Calculations on a single C adatom on Mo(100) with transition-state theory on PBEsol (remark: the same calculation in r2SCAN+rVV10 missed its lab check on barriers; probably depends on the cell's size) yield a hopping rate per path in the second easiest direction at 25 °C of 3.1e-19 s⁻¹, a hopping rate per path in the second easiest direction at 100 °C of 7e-13 s⁻¹, a hopping rate per path in the second easiest direction at 250 °C of 1.2e-05 s⁻¹ and a hopping rate per path in the second easiest direction at 400 °C of 0.13 s⁻¹.
Calculations on one Au adatom on strained Cu(110) (εxx = εyy = +3%) with transition-state theory on r²SCAN+rVV10 (remark: not checked against measurements) yield a hopping rate per path in the second easiest direction at 25 °C of 1.9e-08 s⁻¹, a hopping rate per path in the second easiest direction at 100 °C of 0.00020 s⁻¹, a hopping rate per path in the second easiest direction at 250 °C of 7.6 s⁻¹ and a hopping rate per path in the second easiest direction at 400 °C of 2600 s⁻¹.
Calculations on an oxygen adatom on tungsten (100) with transition-state theory on RPBE with r²SCAN+rVV10's prefactor (remark: the same calculation in r2SCAN+rVV10 missed its lab check on barriers) yield a hopping rate per path in the second easiest direction at 25 °C of 2700 s⁻¹, a hopping rate per path in the second easiest direction at 100 °C of 240000 s⁻¹, a hopping rate per path in the second easiest direction at 250 °C of 4.1e+07 s⁻¹ and a hopping rate per path in the second easiest direction at 400 °C of 7e+08 s⁻¹.
With transition-state theory on r²SCAN+rVV10, we obtain for Mn_1 on clean GaAs(110) (remark: this method missed its lab check on barriers) a hopping rate per path in the second easiest direction at 25 °C of 2.2e-08 s⁻¹, a hopping rate per path in the second easiest direction at 100 °C of 0.00024 s⁻¹, a hopping rate per path in the second easiest direction at 250 °C of 10 s⁻¹ and a hopping rate per path in the second easiest direction at 400 °C of 3600 s⁻¹.